trigonal GaB2P2Sb(11-20) (No. 156), d_slab = 9.0 Å | r²SCAN+D4 | electron affinity: 4.5 eV
iron metagermanate clinopyroxene(001), d_slab = 7.5 Å | HSE06 (remark: doubtful) | electron affinity: 4.5 eV
trigonal InCdRbCl6(11-20) (No. 149), d_slab = 10.0 Å | HSE06 | electron affinity: 3.7 eV
monoclinic Sn4TiS9Se (No. 8), nanosheet, 1-layer-thick film | r²SCAN+D3(BJ) | electron affinity: 5.8 eV